Simulation summary

| Crystal | Space group | Functional | Volume [Å³ per atom] |
|---|---|---|---|
| Sc2Se3 | Pnma | DFT-r2SCAN | 22 |